With HSE, we obtain for Ir2Cu2Pt intermetallic (C2/m) (remark: without LO-TO splitting) a top optical phonon of 230 cm-1.